Crystal & Symmetry & Theory & Effective electron mass in the b direction [m0] \\
\hline
Tl2LaPuSe4 & P2/m & r2SCAN+rVV10 & 8.6 \\